{"compound": "amorphous InGaZnO4 of low density (4.75 g/cm³)", "system": "In atom (neighbours O at 2.05, 2.12, 2.14 and 2.26 Å; H at 1.85 Å; nearest metal Zn at 3.09 Å; 1.85 Å from the defect) at an O vacancy holding one H (charge -1; as H on metal; the missing O was bonded to 2 In and 1 Ga; nearest metals Ga at 1.9 Å, In at 2.0 Å, In at 2.2 Å, Zn at 3.3 Å and Zn at 3.4 Å)", "method": "LAK ΔSCF on r²SCAN geometries", "remark": "not checked against measurements; a learned potential made the glass; the structure isn't a minimum in HSE06; metals trap two of the electrons, and in HSE06 such forms are almost never as stable as charge +1; without the cell's charged background, about 0.2 eV higher per unit of positive charge", "XPS chemical shift ΔEb of the In 3d level relative to its mean in the defect-free film [eV]": 0.29}
{"compound": "hydrogen-passivated (2×1) reconstruction of the silicon (001) surface, outside the reaction site", "system": "reaction GeH3* + H* → GeH2* + H2(g) (elimination from an adsorbed fragment; the group's H leaves with the other site's H, and its Ge atom bonds to that site) at the two atoms of one dimer (Si-GeH3 and Si-H), A = 2.36 nm² per surface cell", "method": "transition-state theory on HSE06-D3(BJ)//r²SCAN+rVV10 with a ωB97M-V cluster correction", "remark": "not checked against measurements; a lower path may exist; the saddle may be that of another motion", "log10 of k in 1/s for the activated step at a temperature of 400 °C": -5.8, "log10 of k in 1/s for the activated step at a temperature of 600 °C": -1.0, "log10 of k in 1/s for the activated step at a temperature of 800 °C": 2.1, "log10 of k in 1/s for the activated step at a temperature of 1000 °C": 4.2}
{"compound": "H_i defect in amorphous In-Ga-Zn oxide, cation ratio In:Ga:Zn = 2:2:1", "system": "EF − E_CBM = 0, Δμ = 0 with respect to ½H₂", "method": "DD-PBE0", "remark": "a learned potential made the glass; not checked against measurements", "formation energy standard deviation among defect sites, charge +1 [eV]": 0.25, "RMS deviation of the formation energy from its site average (q = -1, q = -1 limited to hydride configurations) [eV]": 0.41}
{"compound": "slab model of the antipolar orthorhombic Pbca ZrO₂ (211) surface (free-standing, 5 cation layers)", "system": "indexed with a = 10.1 Å, b = 5.3 Å, c = 5.1 Å, coverage of 8 H₂O per 91 Å² on each surface", "method": "PBEsol on r²SCAN+rVV10 geometries", "remark": "not checked against measurements; some molecules are loosely bound and turn easily; sensitive to the arrangement of H", "magnitude of the vacuum-level step across the film [eV]": 0.00}
{"compound": "amorphous phase of In-Ga-Zn-O with 2:1:3 cation stoichiometry", "system": "In atom (bonded to 5 O; 3.60 Å from the defect) at an O vacancy holding one H (charge +1; as H on metal; the missing O was bonded to 1 In, 2 Ga and 1 Zn; nearest metals Ga at 1.8 Å, Zn at 2.0 Å, Ga at 2.3 Å, In at 2.6 Å and In at 3.3 Å)", "method": "HSE06 on r²SCAN geometries", "remark": "such values missed their lab check, which had only other elements; a learned potential made the glass", "¹¹⁵In quadrupolar coupling constant C_Q [MHz]": 252}
{"compound": "gas-phase dissociative electron attachment e⁻ + Hf(SiH3)(OMe)3 → Hf(SiH3)(OMe)2 + OCH3⁻", "method": "B2GP-PLYP-D3(BJ)//ωB97X-D3(BJ)", "remark": "not checked against measurements", "0 K thermochemical threshold energy [eV]": 4.04}
{"compound": "amorphous In-Ga oxide (In:Ga = 1:1)", "system": "O atom (neighbours Ga at 1.84 Å (which has 5 O), In at 2.10 Å (5 O), In at 2.14 Å (6 O)), defect-free, quenched sample 2, 1 eV broadening, energy scale calibrated to ZnO's measured peak", "method": "r²SCAN with a full core hole", "remark": "such values missed their lab check; a learned potential made the glass", "O K-edge absorption onset at a cross section of 0.25 Mb [eV]": 532.15, "centroid energy of the O K-edge absorption spectrum between 528 and 548 eV [eV]": 538.36, "1st peak energy in O K-XANES (of 3 peaks) [eV]": 534.1, "O K-edge XAS peak position (peak 2 of 3) [eV]": 537.8, "O K-edge photoabsorption peak location (no. 3 of 3) [eV]": 544.9}
{"compound": "RuAl", "space_group": "Pm-3m", "system": "Cr on Ru's site", "method": "RPBE", "remark": "not checked against measurements", "formation energy relative to the most stable Cr site in the extreme Ru-rich limit, where a native defect has zero formation energy [eV]": 1.62, "formation energy relative to the most stable Cr site in the extreme Al-rich limit, where a native defect has zero formation energy [eV]": 0.00, "relative formation energy of Cr (most stable site = 0) at chemical potentials midway between the two limits [eV]": 0.58}